Computed values

r2SCAN gives the (11-20) surface of rhombohedral Li4BaAs2 in R-3m (11.1 Å thick layer) an EA of 2.48 eV.
r2SCAN gives the (11-20) surface of hexagonal AuCuGa2O4 in P-6m2 (7.5 Å thick layer) an EA of 4.17 eV.
mBEEF predicts that the (110) surface of NiAlS2 in I-42d (7.3 Å film) has an EA of 4.88 eV.
HSE12s gives the (100) surface of tetragonal AgCd2AlO4 in I-42m (12.6 Å thick layer) (remark: doubtful: this k-mesh is coarse for a metal) an EA of 6.02 eV.
TM gives the (010) surface of orthorhombic Cd2HgSeTe2 in Cmc21 (7.8 Å thick layer) an EA of 4.07 eV.
N12-SX predicts that the (010) surface of Cu2CdSiSSe3 in Cm (8.0 Å film) has an EA of 3.79 eV.
GAM predicts that a (11-20)-oriented film of Rb3HCl2 (parent-cubic {110} orientation, thickness of about 9 Å, with replacement of the outermost rubidium by cesium) has an EA of 0.99 eV.
r2SCAN gives the (11-20) surface of rhombohedral RbSbTe2 in R3m (6.7 Å thick layer) an EA of 3.27 eV.
HSE06 predicts that the (010) surface of InGa4AlSb6 in Cm (13.1 Å film) has an EA of 3.75 eV.
HSE06 predicts that the (100) surface of orthorhombic Mg2Cd2HgTe5 in Imm2 (6.9 Å thick layer) has an EA of 3.40 eV.
optB88-vdW predicts that a 2D sheet of monoclinic ordered WSe0.5Te1.5 in Cm (4-layer stack) (remark: doubtful) has an EA of 3.77 eV.
PBEsol gives the (11-20) surface of rhombohedral B2NP in R3m (5.8 Å thick layer) an EA of 4.35 eV.
HSE06 predicts that the (010) surface of monoclinic In3Al2P3Sb2 in Cm (6.3 Å thick layer) has an EA of 4.55 eV.
SG4 gives the neutral point defect Pt_Se (next to 2 Pt and 1 Te) in a sheet of PtTeSe4 (36 atoms per supercell) (remark: doubtful) an EA of 4.47 eV.
PBEsol predicts that the (010) surface of monoclinic ordered Mg0.5Cd0.5Se in Cm (8.5 Å thick layer) has an EA of 4.04 eV.
vdW-DF gives the (001) surface of monoclinic BaCuBSe3 in C2/m (21.2 Å thick layer) an EA of 3.18 eV.